Calculated properties

r2SCAN+U predicts that the ZnMnSnF6(10-10) surface [P-31c] (top layer Zn (out of ZnMn), then half a plane of F, half a plane of F, Mn (out of ZnMn) and Sn2F4) has an outer atoms move out from slab middle (Zn) of -0.44 Å.
r2SCAN+rVV10 predicts that the (110) surface of vacancy-ordered double perovskite Rb2PdCl6 [Fm-3m] (ending in 2 Cl over Rb2PdCl2) has an outer atoms move out from slab middle (Cl) of -0.04 Å.